Computed values

the aqueous-phase hydrolysis of the Cd-S linkage by water in the Cd(OH)(H2O)2-SH cluster representing CdS (model with 3 extra explicit waters, bond hydrolysis in pure water) was studied in PBE0-D3(BJ)/SMD//B3LYP-D4 (remark: this method missed its lab check; the metal has fewer neighbors than in many solids, so may react far more easily than its film; the metal may hold too few waters; ωB97M-V's barriers on metals are below measured ones), where its overall free-energy barrier ΔG‡ (25 °C, largest climb from the reactants or any earlier minimum) equals 69.3 kJ/mol and its log10 k (Eyring, per bond, k in s⁻¹, 25 °C, pure water) equals 0.7.
Within ωB97M-V/C-PCM//B3LYP-D4, the aqueous-phase HF attack that cleaves the Sc–O bond of the Sc-silicate model cluster Sc(OH)2(H2O)-OSi(OH)3 (3 added explicit waters, c(etchant) = 1 mol/L, via initial addition of the new group to the metal) (remark: this method missed its lab check; the metal has fewer neighbors than in many solids, so may react far more easily than its film; the metal may hold too few waters; ωB97M-V's barriers on metals are below measured ones; forms with a further bridge, which can be much lower, were left out) is found to have an overall free-energy barrier ΔG‡ (25 °C, largest climb from the reactants or any earlier minimum) of 55.0 kJ/mol and a per-bond log10 TST rate (rate in s⁻¹) for 1 M etchant at T = 25 °C of 3.2.
Within PBE0-D3(BJ)/SMD//B3LYP-D4, the aqueous oxidation of the Si-Si bond of Si(NH2)3-SiH3 (a cluster model of silicon-rich nitride) by peracetic acid (3 further explicit waters, etchant at 1 mol/L, multistep oxidation) (remark: this method missed its lab check) is found to have an overall free-energy barrier ΔG‡ (25 °C, largest climb from the reactants or any earlier minimum) of 34.3 kJ/mol and a per-bond log10 TST rate (rate in s⁻¹) for 1 M etchant at T = 25 °C of 6.8.
Within ωB97M-V/SMD//B3LYP-D4, the aqueous oxidation of the Si-As bond of SiF3-AsH2 (a cluster model of arsenic-doped silicon) by HO2⁻ (3 further explicit waters, etchant at 1 mol/L, an alternative to the lowest path found, multistep oxidation) (remark: this method missed its lab check; rough, as a constrained structure stands in for a saddle) is found to have an overall free-energy barrier ΔG‡ (25 °C, largest climb from the reactants or any earlier minimum) of 65.4 kJ/mol.
the aqueous scission of the Si-C bond in Si(OH)2F-CH2SiH3, modelling SiC or SiCO, by a pair of HF molecules (1 M pre-complexed etchant, +3 explicit H2O, associative route, alternative to the lowest route found) was studied in ωB97M-V/C-PCM//B3LYP-D4 (remark: this method missed its lab check), where its overall free-energy barrier ΔG‡ (25 °C, largest climb from the reactants or any earlier minimum) equals 165.2 kJ/mol.
Si(OH)3–CH3 + OH⁻(aq) (Si–C cleavage, low-k SiCOH cluster model) (no additional explicit H2O molecules, 1 mol/L etchant, associative route) was studied in DLPNO-CCSD(T)/CBS//B3LYP-D4 plus ωB97M-V/SMD solvation (remark: this method missed its lab check; B3LYP-D4 and ωB97M-V disagree, so the saddle may be misplaced; with so few waters the barrier may be far off), where its overall free-energy barrier ΔG‡ (25 °C, largest climb from the reactants or any earlier minimum) equals 114.2 kJ/mol and its per-bond log10 TST rate (rate in s⁻¹) for 1 M etchant at T = 25 °C equals -7.2.
the aqueous cleavage of the Zn-O bond of Zn(OH)(H2O)2-OIn(OH)2(H2O) (a cluster model of an oxide of In, Ga, Zn or Sn, such as IGZO or ITO) by H3PO4 (3 further explicit waters, etchant at 1 mol/L, an alternative to the lowest path found, a path on which the metal first binds the new group) was studied in PBE0-D3(BJ)/SMD//B3LYP-D4 (remark: this method missed its lab check; the metal has fewer neighbors than in many solids, so may react far more easily than its film; the metal may hold too few waters; ωB97M-V's barriers on metals are below measured ones; forms with a further bridge, which can be much lower, were left out), where its overall free-energy barrier ΔG‡ (25 °C, largest climb from the reactants or any earlier minimum) equals 28.2 kJ/mol.
Within LC-ωPBE-D3(BJ)/SMD//B3LYP-D4, the aqueous cleavage of the W-O bond of WO2(OH)-OWO2OH (a cluster model of WO3) by acid hydrolysis with H3O⁺ (1 further explicit water, etchant at 1 mol/L, hydrolysis) (remark: this method missed its lab check; rough, as its top isn't a saddle; the metal has fewer neighbors than in many solids, so may react far more easily than its film; the metal may hold too few waters; with so few waters the barrier may be far off; ωB97M-V's barriers on metals are below measured ones; forms with a further bridge, which can be much lower, were left out) is found to have an overall free-energy barrier ΔG‡ (25 °C, largest climb from the reactants or any earlier minimum) of 46.5 kJ/mol and a per-bond log10 TST rate (rate in s⁻¹) for 1 M etchant at T = 25 °C of 4.7.
Within PBE0-D3(BJ)/SMD//B3LYP-D4, the Si-N cleavage reaction in the SiN_x wet etch by aqueous HF (model cluster Si(NH2)3-NH2) (1 further explicit water, [etchant] = 1 M, associative path, not the lowest found) (remark: this method missed its lab check; ωB97M-V's Si-N barriers are far below those from measured etch rates) is found to have an overall free-energy barrier ΔG‡ (25 °C, largest climb from the reactants or any earlier minimum) of 25.1 kJ/mol.
Within PBE0-D3(BJ)/SMD//B3LYP-D4, the aqueous cleavage of the Ge-Ge bond of Ge(OGeH3)3-GeH3 (a cluster model of germanium under its native oxide) by HF2⁻ (3 further explicit waters, etchant at 1 mol/L, associative path) (remark: this method missed its lab check; rough, as its top isn't a saddle; ωB97M-V's barriers for Ge and SiGe are far above those from measured etch rates) is found to have an overall free-energy barrier ΔG‡ (25 °C, largest climb from the reactants or any earlier minimum) of 146.5 kJ/mol and a per-bond log10 TST rate (rate in s⁻¹) for 1 M etchant at T = 25 °C of -12.9.
the Si–Si oxidation reaction between the HO2⁻ anion and the Si(SiH3)(OH)2–SiH3 molecular cluster model of silicon in water (without extra explicit H₂O, c(etchant) = 1 mol/L, stepwise oxidation route) was studied in LC-ωPBE-D3(BJ)/SMD//B3LYP-D4 (remark: this method missed its lab check; with so few waters the barrier may be far off), where its overall free-energy barrier ΔG‡ (25 °C, largest climb from the reactants or any earlier minimum) equals 30.4 kJ/mol and its per-bond log10 TST rate (rate in s⁻¹) for 1 M etchant at T = 25 °C equals 7.5.
Within DLPNO-CCSD(T)/CBS//B3LYP-D4 plus ωB97M-V/SMD solvation, NH3-assisted aqueous H2O2 oxidation of Si-H in the SiH2(SiH3)-H model cluster of silicon (+3 explicit H2O, [preassociated etchant] = 1 M, stepwise oxidation) (remark: this method missed its lab check) is found to have an overall free-energy barrier ΔG‡ (25 °C, largest climb from the reactants or any earlier minimum) of 104.8 kJ/mol and a log10 of the Eyring rate constant per bond (s⁻¹) at 25 °C and 1 M preassociated etchant of -5.6.
Within r2SCAN-D4/SMD//B3LYP-D4, aqueous Si–N hydrolysis (cluster: Si(NH2)3-NHSi(CH3)3, model for: SiCN, reagent: H2O, assisting species: H3PO4) (3 added explicit waters, c(etchant) = 1 mol/L, associative path instead of the lowest path located) (remark: this method missed its lab check; rough, as a constrained structure stands in for a saddle; ωB97M-V's Si-N barriers are far below those from measured etch rates) is found to have an overall free-energy barrier ΔG‡ (25 °C, largest climb from the reactants or any earlier minimum) of 42.7 kJ/mol.
the aqueous oxidation of the Si-Sb bond of Si(OH)3-SbH2 (a cluster model of antimony-doped silicon) by HO2⁻ (3 extra explicit H2O, [etchant] = 1 M, multistep oxidation pathway) was studied in PBE0-D3(BJ)/SMD//B3LYP-D4 (remark: this method missed its lab check), where its overall free-energy barrier ΔG‡ (25 °C, largest climb from the reactants or any earlier minimum) equals 43.2 kJ/mol and its per-bond log10 TST rate (rate in s⁻¹) for 1 M etchant at T = 25 °C equals 5.2.
the breaking of the Si-O bond in a cluster model of SiO2, Si(OH)3-OSi(OSiH3)3, on reaction with H3PO4 in the aqueous phase (with 3 extra explicit water molecules and 1 M etchant, via an associative route) was studied in r2SCAN-D4/SMD//B3LYP-D4 (remark: this method missed its lab check), where its overall free-energy barrier ΔG‡ (25 °C, largest climb from the reactants or any earlier minimum) equals 66.4 kJ/mol and its per-bond log10 TST rate (rate in s⁻¹) for 1 M etchant at T = 25 °C equals 1.2.
the reaction Si(OH)3-OSn(OH)3 + H2O (aqueous Si–O cleavage, Sn silicate cluster model) (model with 3 extra explicit waters, reacting associatively in pure water) was studied in r2SCAN-D4/SMD//B3LYP-D4 (remark: this method missed its lab check; the metal has fewer neighbors than in many solids, so may react far more easily than its film; the metal may hold too few waters; forms with a further bridge, which can be much lower, were left out), where its overall free-energy barrier ΔG‡ (25 °C, largest climb from the reactants or any earlier minimum) equals 61.6 kJ/mol and its log10 k (Eyring, per bond, k in s⁻¹, 25 °C, pure water) equals 2.0.
Within r2SCAN-D4/SMD//B3LYP-D4, Cl⁻ attack on an In(OH)2(H2O)-OIn(OH)2(H2O) cluster representing In2O3 with In–O bond rupture in aqueous medium (3 added explicit waters, c(etchant) = 1 mol/L, via initial addition of the new group to the metal) (remark: this method missed its lab check; the metal has fewer neighbors than in many solids, so may react far more easily than its film; the metal may hold too few waters; ωB97M-V's barriers on metals are below measured ones; forms with a further bridge, which can be much lower, were left out) is found to have an overall free-energy barrier ΔG‡ (25 °C, largest climb from the reactants or any earlier minimum) of 37.3 kJ/mol and a per-bond log10 TST rate (rate in s⁻¹) for 1 M etchant at T = 25 °C of 6.3.
the aqueous cleavage of the In-As bond of In(OH)2(H2O)-AsH2 (a cluster model of InAs) by HF (1 further explicit water, etchant at 1 mol/L, a path on which the metal first binds the new group) was studied in r2SCAN-D4/SMD//B3LYP-D4 (remark: this method missed its lab check; the metal has fewer neighbors than in many solids, so may react far more easily than its film; the metal may hold too few waters; ωB97M-V's barriers on metals are below measured ones), where its overall free-energy barrier ΔG‡ (25 °C, largest climb from the reactants or any earlier minimum) equals 93.2 kJ/mol and its per-bond log10 TST rate (rate in s⁻¹) for 1 M etchant at T = 25 °C equals -3.5.
Within r2SCAN-D4/SMD//B3LYP-D4, the Ge–Si oxidation reaction between HO2⁻ and the Ge(SiH3)F2–SiH3 molecular cluster model of SiGe in aqueous solution (3 extra explicit H2O, [etchant] = 1 M, multistep oxidation pathway) (remark: this method missed its lab check; rough, as its top isn't a saddle; ωB97M-V's barriers for Ge and SiGe are far above those from measured etch rates) is found to have an activation free energy at 25 °C (largest rise from the reactants or any earlier minimum, on or off the pathway) of 56.7 kJ/mol and a per-bond log10 TST rate (rate in s⁻¹) for 1 M etchant at T = 25 °C of 2.9.
the aqueous oxidation of the Ge-Si bond of GeH(SiH3)(OH)-SiH3 (a cluster model of SiGe) by H2SO5 (3 further explicit waters, etchant at 1 mol/L, its parts already together, an alternative to the lowest path found, multistep oxidation) was studied in PBE0-D3(BJ)/SMD//B3LYP-D4 (remark: this method missed its lab check; ωB97M-V's barriers for Ge and SiGe are far above those from measured etch rates), where its overall free-energy barrier ΔG‡ (25 °C, largest climb from the reactants or any earlier minimum) equals 78.4 kJ/mol.
aqueous-phase Si–O bond scission in the SiO2 cluster model Si(OH)F2-OSi(OH)3 by HF in the presence of HCl (3 additional explicit water molecules, 1 M preassociated etchant, associative pathway) was studied in LC-ωPBE-D3(BJ)/SMD//B3LYP-D4 (remark: this method missed its lab check), where its overall free-energy barrier ΔG‡ (25 °C, largest climb from the reactants or any earlier minimum) equals 40.4 kJ/mol and its log10 of the Eyring rate constant per bond (s⁻¹) at 25 °C and 1 M preassociated etchant equals 5.7.
Within r2SCAN-D4/SMD//B3LYP-D4, the aqueous cleavage of the Si-Si bond of SiF-Si at a corner of a ten-atom cage cut from silicon and capped with H, as on a (111) face (a cluster model of silicon) by water (helped by H3PO4) (with 3 extra explicit water molecules and 1 M etchant, via an associative route) (remark: this method missed its lab check) is found to have an overall free-energy barrier ΔG‡ (25 °C, largest climb from the reactants or any earlier minimum) of 104.6 kJ/mol and a per-bond log10 TST rate (rate in s⁻¹) for 1 M etchant at T = 25 °C of -5.5.
Within ωB97M-V/SMD//B3LYP-D4, Si–Si bond oxidation by H2O2 in the presence of NH3 in water (SiH(OH)2-SiH3 cluster model of Si) (+3 explicit H2O, [preassociated etchant] = 1 M, stepwise oxidation) (remark: this method missed its lab check) is found to have an overall free-energy barrier ΔG‡ (25 °C, largest climb from the reactants or any earlier minimum) of 46.1 kJ/mol and a log10 of the Eyring rate constant per bond (s⁻¹) at 25 °C and 1 M preassociated etchant of 4.7.
the aqueous-phase oxidation of the Si-H bond of an edge Si(OH)-H unit of a Si₁₀ cage cut from crystalline silicon and terminated with H, as on Si(100), by HCl-containing H2O2 (single-step oxidation, alternative to the lowest path found, 3 added explicit waters, 1 M preassembled etchant) was studied in PBE0-D3(BJ)/SMD//B3LYP-D4 (remark: this method missed its lab check), where its overall free-energy barrier ΔG‡ (25 °C, largest climb from the reactants or any earlier minimum) equals 93.7 kJ/mol.